We ran r2SCAN meta-GGA on ordered AlP0.25As0.75 in R3m (-1% biaxial strain in the (0001) plane) and found that its lowest Γ-point phonon frequency excluding acoustic modes (imaginary reported as negative) is 64.27 1/cm, its average κL at 300 K is 60.80 W/(m·K), its phonon thermal conductivity κph in the plane normal to c at 300 K is 67.81 W/(m·K) and its mean κ_lat of the monoisotopic crystal at T = 300 K is 60.80 W/(m·K).
We ran GGA-PBEsol on inverse Heusler Mn2FeAl in F-43m (remark: doubtful) and found that its bulk modulus B is 175 GPa.